Calculated properties

## monoclinic AlCu3La3 (P21/m, #11)
OFR2 results
density of states within about 0.4 eV of the Fermi energy: 0.904 states/eV per atom

## ScFeC2 (P4/nmm), Mo substituting for Fe, 1 in 8
GAM results
density of states within about 0.4 eV of the Fermi energy: 0.522 states/eV per atom
spin polarisation of the electronic states near the Fermi level: -32.38 %
net spin magnetization integrated over the cell: 8.676 μ_B
largest local spin magnetic moment μ_spin: 1.807 μ_B

## rhombohedral O3V2 (R-3, #148), Ti(V) (site 2 of 3), dopant: Ti, 6.25%
PBEsol results
remark: doubtful: the cells may be in different spin or electronic states, so their differences needn't come from the stated change
density of states within about 0.4 eV of the Fermi energy: 0.657 states/eV per atom
spin polarisation of the electronic states near the Fermi level: 32.72 %
net spin magnetization integrated over the cell: 9.187 μ_B

## TbNbO4 (C2/c)
PBEsol results
lattice parameter a: 7.003 angstrom
lattice parameter b: 10.96 angstrom
unit-cell edge length c: 5.062 angstrom
ρ_calc: 7.146 g/cc
⟨dNN⟩: 1.958 angstrom
conventional unit cell angle β: 130.9 deg

## tetragonal CaCuGe2Pt (100) (I-4m2, #119), 4.2 Å thick
HSE12+SOC results
density of states within about 0.2 eV of the Fermi energy: 0.304 states/eV per atom

## AgS2 (P2/c), neutral O interstitial, 24-atom cell
r²SCAN results
maximum host-atom displacement Δr_max: 0.178 angstrom

## tetragonal ordered Hg0.5Zn0.5Te (110) (I-42d, #122), 6.7 Å thick
HSE06 results
⟨dNN⟩: 2.653 angstrom
distance between the top and bottom atomic planes of the slab: 5.020 angstrom
minimum distance between any two atoms: 2.598 angstrom

## monoclinic Cr2O8RbSc (C2/m, #12), H(i)×, 48 atoms per supercell
HSE06 results
calculated HOMO-LUMO energy gap ΔEHL: 2.400 eV
net spin magnetization integrated over the cell: 1 μ_B
largest local spin magnetic moment μ_spin: 0.942 μ_B